First-principles data

Formula, Case, Theory, Result
Nb in place of one Ti atom 0.6 Å below the Si/Ti-terminated C54-TiSi2(131) surface, axes a < b < c, rev-vdW-DF2, signed vertical distance of Nb above the clean slab's top atoms -0.63 Å; deviation of the niobium atom from the regular lattice position 0.02 Å; shortest Nb–Si distance 2.55 Å; shortest Nb–Ti distance 3.16 Å; Nb Bader charge 0.70 e; Δr_max (host atoms) 0.06 Å
Nb in place of one Ni atom in the top plane of the ferromagnetic Ni(111) surface, -, rev-vdW-DF2, signed vertical distance of Nb above the clean slab's top atoms 0.15 Å; deviation of the niobium atom from the regular lattice position 0.15 Å; shortest Nb–Ni distance 2.50 Å; Nb Bader charge 1.08 e; magnetic moment change of the slab -4.3 μ_B; Δr_max (host atoms) 0.05 Å
Nb in place of one Ti atom 5.1 Å below the Si/Ti-terminated TiSi(210) surface, axes b < c < a, rev-vdW-DF2, signed vertical distance of Nb above the clean slab's top atoms -5.13 Å; deviation of the niobium atom from the regular lattice position 0.01 Å; shortest Nb–Si distance 2.57 Å; shortest Nb–Ti distance 3.19 Å; Nb Bader charge 0.72 e; Δr_max (host atoms) 0.03 Å